As1 Pd5 Sc1 in P4/mmm, Ga-on-As substitution, 1 out of 4
functional: LDA
remark: doubtful: it includes the strain energy of another functional's geometry
substitution energy: -0.41 eV

BeCd2SeTe2 in I-4m2, Al substituting for Be, 1 in 5
functional: HSE06
computed largest gap near E_F: 1.616 eV
computed energy gap between occupied and unoccupied states: 0.000 eV

ordered Mg0.625Zn0.375 in P63/mcm, neutral interstitial H, 32-atom simulation cell, with respect to the elemental phases
functional: PBEsol
defect formation energy: 0.14 eV

CaY3Zr2N6 in C2/m, (100) surface, 21.3 Å film
functional: optB88-vdW
remark: doubtful: it includes the strain energy of another functional's geometry
surface energy σ: 1.49 J/m²

Al5 As5 In1 Sb1 in Cm, neutral Al-site vacancy (site 4 of 5), 36-atom simulation cell, with respect to the elemental phases
functional: LDA
remark: doubtful: it includes the strain energy of another functional's geometry
defect formation energy: 3.16 eV

Pt2Ni5Ga2 in C2/m, (100) surface, 10.5 Å film
functional: PET-OMat-S (machine-learned potential)
surface energy σ: 1.92 J/m²

Ti6Co5Cu in Immm, Ga substituting for Co (site 2 of 3), 1 in 10
functional: r2SCAN
a: 4.274 angstrom
lattice parameter b: 6.024 angstrom
lattice parameter c: 12.82 angstrom
average of the 8 shortest interatomic distances from the doping site: 2.670 angstrom
ΔV_atom/V_atom: 1.625 %

MgCd2SSe2 in Immm, (010) surface, 11.0 Å film
functional: PBEsol
surface energy σ: 0.34 J/m²